Computed values

compound  system  method  remark  result
low-cristobalite SiO₂(101) with 4.9 single silanol groups per square nanometre  reaction O-H* + B2H6 → O-B2H5* + H2 (first ligand exchange), 1.63 nm² simulation cell  RPBE//r²SCAN+rVV10  r2SCAN+rVV10 missed its lab check on barriers; a lower path may exist; other bonds change too  activation barrier (from the adsorbed state) 0.98 eV; transition-state energy (relative to the separated reactants) 1.10 eV; reverse barrier (from the adsorbed products) 0.67 eV; overall barrier (largest rise from any state to a later one, desorption included) 1.10 eV
clean Ge(001)-(2×1)  reaction SiH3CH3(g) → SiH2CH3* + H* (dissociative adsorption) at neighbouring atoms of two dimers in one row (bare Ge and bare Ge), 2.56 nm² simulation cell  HSE06-D3(BJ)//r²SCAN+rVV10  r2SCAN+rVV10 missed its lab check on barriers  activation barrier (from the adsorbed state) 0.73 eV; transition-state energy (relative to the separated reactants) 0.14 eV; reverse barrier 1.64 eV; overall barrier (largest rise from any state to a later one) 0.73 eV
biaxially strained (−1.5%) clean Si(001)-(2×1)  reaction S (adatom) + Si (top layer) → S (top layer) + Si (adatom) (an adatom's exchange into the top layer), 2.29 nm² simulation cell  RPBE//r²SCAN+rVV10  not checked against measurements; a bare dimer is flat rather than buckled in some state  activation barrier 1.48 eV; reverse barrier 0.71 eV; overall barrier (largest rise from any state to a later one) 1.71 eV
OH-terminated amorphous Al₂O₃ (7.2 OH nm⁻²)  reaction EtOH → OEt* + H* (by O-H scission; EtOH = ethanol), 1.11 nm² periodic slab model  r²SCAN+rVV10  this method missed its lab check on barriers; one patch of a glass that a learned potential made; the slab has a lower form  activation barrier (from the adsorbed state) 0.57 eV; transition-state energy (relative to the separated reactants) -0.61 eV
clean Si(001)-2×1  reaction SiH2Cl2(g) → SiHCl2* + H* (dissociative adsorption; SiHCl2 goes to the Si atom and H to the Ga atom) at the two atoms of one dimer (bare Si and bare Ga), 2.36 nm² cell  rev-vdW-DF2//r²SCAN+rVV10  r2SCAN+rVV10 missed its lab check on barriers  activation barrier (from the adsorbed state) 0.68 eV; transition-state energy (relative to the separated reactants) 0.21 eV; reverse barrier 1.58 eV; overall barrier (largest rise from any state to a later one) 0.68 eV
clean Pt(111) surface  etch step CH3F(g) → CH3 (on 1 Pt) + F (on 1 Pt) (CH3F breaking its C-F bond), in-plane supercell area: 1.07 nm2  rev-vdW-DF2//r²SCAN+rVV10  not checked against measurements; its electronic state is in doubt  activation barrier (from the adsorbed state) 1.76 eV; transition-state energy (relative to the separated reactants) 1.57 eV; reverse barrier 1.73 eV; overall barrier (largest rise from any state to a later one) 1.76 eV
α-AlF3(01-12) with one added AlF3 unit  ligand transfer F* + BCl3 → Cl* + BFCl2, which hands Cl to the added Al atom (originally bonded to 5 F), 1.92 nm² cell  ωB97M-V//r²SCAN+rVV10  r2SCAN+rVV10 missed its lab check on barriers; a higher saddle may lie on the way; much of the barrier may be the way back from a partly reacted state; the barrier may be largely the molecule's release from another site  activation barrier (from the adsorbed state) 1.19 eV; transition-state energy (relative to the separated reactants) 0.14 eV; reverse barrier (from the adsorbed products) 0.88 eV; overall barrier (largest rise from any state to a later one, desorption included) 1.19 eV
amorphous phase of HfSiO₄  reaction Hf-O + NH3 → Hf-NH2 + H-O of one molecule with one Hf-O bond, attack on Hf bonded to 7 O, cleaving one typical 2.16 Å bond to O that links 3 Hf, at 90° and 147° to that bond  rev-vdW-DF2 on r²SCAN+rVV10 geometries  barely checked against measurements; a learned potential made the glass; other bonds change too; probably about 0.2 eV too low, to judge by coupled cluster on molecules; the search is unsure in glasses with a metal; includes the molecule's move from another atom, where it may react more easily; the attacked bond doesn't fully break  activation barrier (from the molecule's lowest state beside the bond) 2.09 eV
bare Cu(100)  etch step CH3Cl(g) → CH3 (on 2 Cu) + Cl (on 4 Cu) (CH3Cl breaking its C-Cl bond), 1.01 nm² cell  r²SCAN+rVV10  not checked against measurements  activation barrier (from the adsorbed state) 0.61 eV; transition-state energy (relative to the separated reactants) 0.09 eV; reverse barrier 2.00 eV; overall barrier (largest rise from any state to a later one) 0.61 eV
amorphous La2Si2O7  reaction Si-O + H2O → Si-OH + H-O of one molecule with one Si-O bond, at one 1.59 Å bond picked for a low transition state, with the attacked Si bonded to 4 O, and the leaving O to 1 Si and 2 La at angles of 105° and 141° to the bond  PBE0-D3(BJ) on r²SCAN+rVV10 geometries  barely checked against measurements; a learned potential made the glass; other bonds change too; probably about 0.2 eV too low, to judge by coupled cluster on molecules; the search is unsure in glasses with a metal; includes the molecule's move from another atom, where it may react more easily; the attacked bond doesn't fully break; a higher saddle may lie on the way  activation barrier (from the molecule's lowest state beside the bond) 0.71 eV
Cu2O(100) with 5.6 bridging OH per nm² (a model of copper's native oxide)  reaction MoCp2H2 → MoH(C5H5)2* + H* (MoCp2H2 = bis(cyclopentadienyl)dihydridomolybdenum), 1.43 nm² cell  HSE06-D3(BJ)//r²SCAN+rVV10  r2SCAN+rVV10 missed its lab check on barriers; a lower path may exist  activation barrier (from the adsorbed state) 2.16 eV; transition-state energy (relative to the separated reactants) 0.98 eV
H-terminated Si₀.₅Ge₀.₅(001)-(2×1) at the in-plane lattice parameter of Si (−2.0% strain)  reaction H* + H* → H2(g) (recombinative desorption) at the two atoms of one dimer (Si-H and Si-H), 2.36 nm² simulation cell  ωB97M-V//r²SCAN+rVV10 with a CCSD(T) cluster correction  r2SCAN+rVV10 missed its lab check on barriers; one random arrangement of the alloy  activation barrier 2.93 eV; reverse barrier (from the adsorbed products) 0.75 eV